DFT results

r2SCAN+rVV10 run on Ir(111) with a (2×2) O adlayer at quarter-monolayer coverage in fcc hollows, band of the bend of CH bonded to two C, Ir and Pt (the 3rd highest in wavenumber of 4 such; one mode per cell) at the reacting site after the step Pt(MeCp)Me3 → C9H15Pt* + H* (Pt(MeCp)Me3 dissociates at a C-H bond of the ring's methyl), cell area 1.0 nm² (remark: the product may have lower forms) finished: band composition (share of the assigned motion) = 37 %